First-principles data

| Compound | Case | Theory | Result |
|---|---|---|---|
| BH2 adsorbed on Ru(0001) precovered with 11.8 O per nm² | 1.02 nm² cell | rev-vdW-DF2 | adsorbate net charge from Bader charge analysis 0.06 e; Δφ on adsorption -0.11 eV; highest harmonic vibrational frequency of the adsorbate 2591 cm-1 |
| C2H5 adsorbed on the Rh(111) surface precovered with 3.0 × 10^14 CH2CHCH2/cm² | slab cell with a surface area of 1.01 nm² | rev-vdW-DF2 | adsorbate net charge from Bader charge analysis -0.16 e; Δφ on adsorption 0.02 eV; highest harmonic vibrational frequency of the adsorbate 2987 cm-1 |
| CH3CCH2N(CH3)CH3 adspecies on the Al termination of NiAl(100) | - | rev-vdW-DF2 | adsorbate net charge from Bader charge analysis -1.55 e; work-function difference between the surface with and without the adsorbate, one adsorbate per 1.0 nm² -0.87 eV; highest harmonic vibrational frequency of the adsorbate 3022 cm-1 |
| CH3C(CH3)N on the Al/Cu-terminated (101) facet of the θ phase of CuAl2 | - | rev-vdW-DF2 | adsorbate net charge from Bader charge analysis -0.73 e; work-function difference between the surface with and without the adsorbate, one adsorbate per 1.41 nm² -0.62 eV; highest harmonic vibrational frequency of the adsorbate 3034 cm-1 |